[r2SCAN] Ca3N2 in R-3c, (10-14) surface: surface energy σ = 1.07 J/m^2
[r2SCAN] Fe5Co24 in I-43m, no. 217, (211) face: surface energy σ = 2.56 J/m^2
[r2SCAN] LiCuSb in P63mc, (0001) surface, another cut: surface energy σ = 0.49 J/m^2
[r2SCAN] Ga4BiSb3 in P-43m, no. 215, (100) face: surface energy σ = 0.66 J/m^2
[r2SCAN] CaBeSi in P63/mmc, (11-24) surface: surface energy σ = 1.18 J/m^2
[r2SCAN] LuZrCdTl5 in P4/mmm, no. 123, (001) face: surface energy σ = 0.71 J/m^2
[r2SCAN] YTa2O5N in Pc, no. 7, (110) face: surface energy σ = 1.53 J/m^2
[r²SCAN+rVV10] PbBi8Sb4As3 in R3m, no. 160, (01-12) face: surface energy σ = 0.46 J/m^2
[r2SCAN] PaCoPb in F-43m, no. 216, (100) face, non-spin-polarized: surface energy σ = 1.21 J/m^2
[r²SCAN+rVV10] Li7Cu3AlGe4 in P-43m, (100) surface: surface energy σ = 1.21 J/m^2
[r²SCAN+U] PtTiO4 in Cmmm, no. 65, (110) face: surface energy σ = 1.62 J/m^2
[r²SCAN+rVV10] nitrosonium hexafluorophosphate in Cm, no. 8, (11-2) face (remark: may be polar): surface energy σ = 0.32 J/m^2